PET-OMat-S (machine-learned potential) gives substitutional Co on the Ni site in half-Heusler YbNiSb (1-in-8 replacement) a substitutional energy of 0.62 eV. GGA-PBEsol gives substitutional Al on the Pb site in lead telluride PbTe3 (P4/nmm) (1-in-8 replacement) a substitutional energy of 0.05 eV. HSE gives substitutional S on the C site in rocksalt TaC (Fm-3m) (1-in-27 replacement) a substitutional energy of 1.56 eV. r²SCAN predicts that substitutional Hf on the Ti site in Ti2MoCo intermetallic (Fm-3m) (1-in-16 replacement) has a substitutional energy of 0.35 eV. GGA-PBEsol gives substitutional Bi on the Se site (site 2 of 2) in ordered In0.5Al0.5Se (Cc) (1-in-16 replacement) a substitutional energy of 2.19 eV. PET-OMat-S (machine-learned potential) predicts that substitutional Ga on the Ti site in titanium carbide Ti2C (I4_1/amd) (1-in-16 replacement) has a substitutional energy of 1.96 eV. HSE gives substitutional Ga on the Ge site in calcium ruthenium germanide Ca3Ru4Ge4 (I-43m) (1-in-12 replacement) a substitutional energy of 0.58 eV. OFR2 gives V substituting for Mo in MoP2 (Cmc21) (1 in 12) (remark: doubtful: it includes the strain energy of another functional's geometry) a substitutional energy of -0.10 eV.